[DFT-r2SCAN] aluminum tin sulfide AlSnS2 (R-3m), neutral point defect V_S, supercell size: 28 atoms: density of states within about 0.4 eV of the Fermi energy = 0.122 states/eV per atom
[DFT-PBEsol] hafnium copper gallium carbide Hf4CuGaC2 (P-6m2), neutral point defect V_Hf (site 1 of 2), supercell size: 32 atoms: density of states within about 0.4 eV of the Fermi energy = 0.583 states/eV per atom
[OFR2] RuNiCu4Al6 intermetallic (P4mm): density of states within about 0.4 eV of the Fermi energy = 0.255 states/eV per atom
[SCAN] Hf5ZrC3N3 (Amm2), point defect S_N (next to 5 Hf and 1 Zr), doped with 16.7% sulfur: density of states within about 0.4 eV of the Fermi energy = 0.215 states/eV per atom
[DFT-PBEsol] NbFePd14 (P4/mmm): density of states within about 0.4 eV of the Fermi energy = 1.053 states/eV per atom, spin polarisation near the Fermi level = -9.14 %, largest local spin magnetic moment μ_spin = 3.309 μ_B
[DFT-HSE06] tantalum diboride (P-3m1), point defect Ni_Ta, 1 of 18 replaced: density of states within about 0.4 eV of the Fermi energy = 0.228 states/eV per atom
[BLYP] Hf6PdGa2 intermetallic (P-62m), neutral point defect Ar_i, supercell size: 27 atoms: density of states within about 0.4 eV of the Fermi energy = 0.811 states/eV per atom
[DFT-HSE06] TaNbRu4Rh2 intermetallic (Pmm2), neutral point defect V_Nb, supercell size: 32 atoms: density of states within about 0.4 eV of the Fermi energy = 0.772 states/eV per atom
[DFT-r2SCAN] 4Hb-tantalum diselenide (P63/mmc), point defect Au_Ta (site 2 of 2), 1 of 12 replaced: density of states within about 0.4 eV of the Fermi energy = 0.544 states/eV per atom
[DFT-PBEsol] indium tin selenide InSnSe3 (P-1), neutral point defect V_Se (next to 2 In and 1 Sn), supercell size: 30 atoms (remark: doubtful: the average over energy may be far from the value at the Fermi level itself, and can even change the other way): density of states within about 0.4 eV of the Fermi energy = 0.198 states/eV per atom
[rev-vdW-DF2] L12 Pt3Ag (Pm-3m): density of states within about 0.4 eV of the Fermi energy = 0.853 states/eV per atom
[SOGGA11] Ca2Pt3Zn intermetallic (R-3m), neutral point defect O_i, supercell size: 24 atoms: density of states within about 0.4 eV of the Fermi energy = 0.358 states/eV per atom
[DFT-HSE06] Hf4ZrC2N3 (I4mm), neutral point defect C_N (site 3 of 3), supercell size: 50 atoms: density of states within about 0.4 eV of the Fermi energy = 0.203 states/eV per atom
[DFT (LDA)] Sc4ZrTaCo6 intermetallic (I4/mmm): density of states within about 0.4 eV of the Fermi energy = 0.887 states/eV per atom, spin polarisation near the Fermi level = 2.52 %, largest local spin magnetic moment μ_spin = 0.340 μ_B
[DFT-PBEsol] Ta3W2Mo4 (P-3m1), neutral Mo vacancy (next to 1 Mo, 4 Ta and 3 W), 36-atom cell: density of states within about 0.4 eV of the Fermi energy = 0.574 states/eV per atom
[DFT-HSE06] lanthanum platinum arsenide La2Pt3As (Fmmm), point defect Zn_As, 1 of 6 replaced: density of states within about 0.4 eV of the Fermi energy = 0.387 states/eV per atom
[DFT-r2SCAN] SnGe4Si (Pm), point defect Sb_Sn (next to 3 Ge and 1 Si), 1 of 4 replaced: density of states within about 0.4 eV of the Fermi energy = 0.186 states/eV per atom
[DFT-r2SCAN] ordered Zr3In0.5Al0.5 (Pm-3), neutral point defect V_Al, supercell size: 32 atoms: density of states within about 0.4 eV of the Fermi energy = 1.099 states/eV per atom
[DFT-r2SCAN] lanthanum iridium nickel phosphide La2Ir3NiP4 (P-4m2), neutral point defect V_La, supercell size: 40 atoms: density of states within about 0.4 eV of the Fermi energy = 0.496 states/eV per atom
[r2SCAN+SOC] 1T-platinum diselenide (P-3m1): density of states within about 0.4 eV of the Fermi energy = 0.211 states/eV per atom
[SOGGA] sodium manganese tin oxide Na2MnSnO4 (P2/m), point defect Fe_Mn, 1 of 4 replaced: density of states within about 0.4 eV of the Fermi energy = 0.216 states/eV per atom, spin polarisation near the Fermi level = 10.59 %, total spin magnetic moment of the cell = 19.01 μ_B, largest local spin magnetic moment μ_spin = 4.403 μ_B
[r2SCAN+SOC] titanium platinum silicide Ti3Pt4Si4 (C2/m): density of states within about 0.4 eV of the Fermi energy = 0.474 states/eV per atom
[BEEF-vdW] scandium zirconium tin nitride Sc3ZrSn2N2 (P3m1): density of states within about 0.4 eV of the Fermi energy = 0.401 states/eV per atom
[DFT-PBEsol] Sc4Sb2PS (P2/m), neutral point defect S_P, supercell size: 32 atoms: density of states within about 0.4 eV of the Fermi energy = 0.409 states/eV per atom
[DFT (LDA)] AgGa7 intermetallic (Fm-3m), point defect Al_Ga (next to 12 Ga), 1 of 28 replaced: density of states within about 0.4 eV of the Fermi energy = 0.410 states/eV per atom
[WC] W (Im-3m), Ta substituting for W, 1 in 32: density of states within about 0.4 eV of the Fermi energy = 0.511 states/eV per atom
[DFT-HSE06] Y5Ge3O (P63/mcm), point defect Cl_O, 1 of 4 replaced: density of states within about 0.4 eV of the Fermi energy = 0.393 states/eV per atom
[optB88-vdW] Ru2Al3 (I4/mmm), Pt substituting for Al (next to 6 Al and 8 Ru), 3.7% Pt: density of states within about 0.4 eV of the Fermi energy = 0.306 states/eV per atom
[rVV10] TaW3Se6Te2 (P3m1), Cl substituting for Se (site 6 of 6), 1 in 18 (remark: doubtful): density of states within about 0.4 eV of the Fermi energy = 0.421 states/eV per atom
[DFT-PBEsol] chromium silver sulfide CrAg3S4 (I-42m), point defect Br_S, 1 of 16 replaced: density of states within about 0.4 eV of the Fermi energy = 0.312 states/eV per atom, spin polarisation near the Fermi level = 77.56 %, total spin magnetic moment of the cell = 5 μ_B, largest local spin magnetic moment μ_spin = 1.582 μ_B
[vdW-DF3-opt2] HfAuAg intermetallic (I4mm): density of states within about 0.4 eV of the Fermi energy = 0.484 states/eV per atom
[DFT-r2SCAN] Ti4AlC3 (P63/mmc), Ni substituting for Al, 25% Ni: density of states within about 0.4 eV of the Fermi energy = 0.300 states/eV per atom